* ordered NaBr₀.₇₅Cl₀.₂₅ (Pm3̄m): DFT (LDA) average volume per atom 23.4 Å³/atom